Computed values

A C-vacancy complex in diamond cubic silicon (charge +1, spin 1/2, about C3v symmetry, nucleus: Si with 4 Si at 2.35 to 2.36 Å, 6.16 Å from the atom with the most spin, mean of 3 alike) was studied in hybrid DFT (HSE06) (remark: sensitive to the k-mesh; the isotropic part lacks core polarization), where its ²⁹Si principal hyperfine coupling constant (smallest in magnitude) equals -1.55 MHz, its ²⁹Si hyperfine parameter A2 (principal values ordered by magnitude) equals -1.56 MHz and its ²⁹Si HF tensor principal value Aii (largest in magnitude) equals -4.85 MHz. An N atom (bonded to 3 H, and to Ru of the surface) of intact adsorbed NH3 on bare Ru(0001) (coverage 0.99 per nm²) was studied in r²SCAN ΔSCF on r²SCAN+rVV10 geometries, where its N 1s binding energy (referenced to the Fermi level, calibrated to one measured line) equals 399.93 eV. the gas-phase dissociative electron attachment e⁻ + MoCpH(CO)3 → MoCp(CO)3 + H⁻ was studied in PBE0-D3(BJ)//ωB97X-D3(BJ) (remark: not checked against measurements), where its Eth (thermochemical, 0 K) equals 2.19 eV. Within PBEsol on r²SCAN geometries, Ta_Rh at the (111) CTB in rhodium (Fm-3m) (remark: not checked against measurements) is found to have a segregation energy at the site closest to the fault plane (negative = bound) of -0.050 eV and a ΔE_seg (most favorable site near the fault, negative = segregation favored) of -0.116 eV. Within r²SCAN on r²SCAN+rVV10 geometries, a substrate-free ZrO2 film 8 cation layers thick, cut parallel to the (112) plane of the tetragonal P42/nmc crystal (H2O adsorbed on both surfaces at 5 per 37 Å² each, indexed to lattice parameters 3.6, 3.6 and 5.2 Å) (remark: not checked against measurements; it may have no barrier to the lower form; some molecules are loosely bound and turn easily; sensitive to the arrangement of H; only metastable) is found to have an absolute vacuum-level difference between the two surfaces of 0.01 eV. CF4 on Ir(111) precovered with 0.25 ML O in fcc sites, (2×2) cell (associative (non-dissociative) adsorption at 0.98 nm⁻²) was studied in r²SCAN+rVV10, where its deformation energy of the substrate equals 0.00 eV, its adsorbate distortion energy equals 0.00 eV, its adsorbate-surface interaction energy relative to the deformed fragments equals -0.30 eV, its adsorption energy contribution from nonlocal vdW correlation equals -0.23 eV, its adsorption-induced change in zero-point energy equals 0.01 eV and its maximum harmonic frequency of the adsorbate equals 1248 cm-1. One N2 molecule in Si27C18O45H54 model of porous organosilicate glass (SiCOH) with two methyls for every three silicon atoms was studied in r²SCAN on r²SCAN+rVV10 geometries (remark: not checked against measurements; the glass is a bond-switching model; in some cells a lower path may be missing, or the top is approximate, as no saddle converged, or what the saddle joins is unconfirmed), where its gas permeation barrier, taken as the maximum insertion energy along the easiest path through the glass with respect to the free gas (median of 5 supercells) equals -0.02 eV and its diffusion energy barrier ΔE_diff (top of the easiest pathway through the glass, with the lowest-energy site as zero), median value for 5 cells equals 0.02 eV. missing oxygen atom in amorphous In-Zn oxide with an In-to-Zn atomic ratio of 1:3 (realization no. 6 of the 153-atom cell, electron chemical potential at the CBM, atomic reference ½O2) was studied in DD-PBE0 (remark: a learned potential made the glass; not checked against measurements), where its site-minimum formation energy, charge +2 equals 2.11 eV and its site-minimum formation energy, charge 0 equals 2.60 eV. Within r²SCAN with semicore states, an O atom (bonded to 3 In and 1 Ga at 1.93 to 2.29 Å) in amorphous In-Ga-Zn-O (In:Ga:Zn = 2:2:1) (pristine structure from quench run 1) (remark: such values missed their lab check; a learned potential made the glass) is found to have a ¹⁷O quadrupole coupling constant (C_Q) of 3.03 MHz. Bis(tert-butylimido)bis(dimethylamido)molybdenum adsorbed on a full inhibitor layer of acetic acid (bound by AcOH + NH2* → C2H3O2* + NH3; 4.3 per nm²) on NH2/NH-terminated amorphous Si3N4 (4.3 NH2/nm², 4.3 NH/nm²) (1.16 nm² surface unit cell) was studied in transition-state theory on ωB97M-V//r²SCAN+rVV10 (remark: not checked against measurements; crowded by its periodic images; one patch of a glass that a learned potential made; the slab has a lower form; with estimated vibrations), where its activation energy for molecular desorption from the Arrhenius equation at 250 °C equals 0.96 eV, its lg(k_des/s⁻¹), molecular desorption, T = 150 °C equals 8.3, its lg(k_des/s⁻¹), molecular desorption, T = 250 °C equals 10.5 and its lg(k_des/s⁻¹), molecular desorption, T = 350 °C equals 11.9. Within ωB97M-V//ωB97X-D3(BJ), the gas-phase dissociative ionization e⁻ + dmap → (CH3)2NCH2CHCH3 + O⁺ + 2 e⁻ (parent molecule: 1-dimethylamino-2-propoxyl radical) (remark: not checked against measurements; unsure, as CCSD(T) disagrees) is found to have an Eth (thermochemical, 0 K) of 17.86 eV. zb-Al0.75Sc0.25N with 6.25% of the cations replaced by Be and 2.08% of the N sites left vacant for charge compensation (zero stress, one Al33Sc12Be3N47 special quasirandom structure (SQS)) was studied in DFT (LDA) (remark: not checked against measurements), where its energy relative to the wurtzite phase equals 88.6 meV per formula unit. Within DFT (r2SCAN), a Ga atom (bonded to 4 O; 3.44 Å from the defect) at interstitial H (charge -1; as a hydroxyl; nearest metals Ga at 2.5 Å, Zn at 2.5 Å, Ga at 2.6 Å, In at 3.0 Å and Zn at 3.4 Å) in amorphous In-Ga-Zn-O (In:Ga:Zn = 1:3:2) (remark: such values missed their lab check; a learned potential made the glass; metals trap two of the electrons, and in HSE06 such forms are almost never as stable as charge +1) is found to have a nuclear quadrupole coupling constant C_Q of ⁷¹Ga of -12.8 MHz and a quadrupole asymmetry parameter η of 0.55. the reaction RuCl4* + AlH2* → AlH2Cl* + RuCl3* on Al-terminated RuAl(100) was studied in rev-vdW-DF2, where its ruthenium-chlorine distance in the activated complex (bond being broken) equals 3.03 angstrom, its forming Cl-Al bond distance at the TS equals 3.16 angstrom, its magnitude of the imaginary vibrational wavenumber at the saddle point, slab kept rigid equals 135 cm-1, its net charge on the adsorbate at the saddle point (Bader partitioning) equals -3.71 e and its zero-point energy correction to the forward activation energy equals -0.01 eV. One H2 molecule in non-crystalline SiO2 of normal mass density from a bond-switching simulation (at the minimum-energy site of one simulation cell, centre 2.83 Å from the closest atom of the guest-free glass, closest contact H···O = 2.53 Å) was studied in r²SCAN on r²SCAN+rVV10 geometries (remark: not checked against measurements; the glass is a bond-switching model), where its solution energy (relative to the free gas, negative if bound) equals -0.03 eV. Within transition-state theory on r²SCAN+rVV10, a single ruthenium adatom on the (111) surface of copper with quarter-monolayer iodine coverage (remark: not checked against measurements; the adatom is metastable, as it's lower once it enters or rearranges the surface; functionals disagree on its spin; the added element's arrangement is assumed) is found to have a surface-diffusion hop rate per path, lowest-barrier direction, 25 °C of 7.1e+09 s⁻¹, a surface-diffusion hop rate per path, lowest-barrier direction, 100 °C of 2.5e+10 s⁻¹ and a surface-diffusion hop rate per path, lowest-barrier direction, 250 °C of 1e+11 s⁻¹.